According to DFT-PBE, Hf2ZrSiO8 [Cm] (at 7.5 GPa) (remark: doubtful) has a mh* (harmonic average over directions) of 2.507 m_e.

According to PET-MAD-S 1.6 (machine-learned potential), orthorhombic Ag6AlBi [Pmm2, No. 25] has a volume per atom of 18.7 Å³ per atom.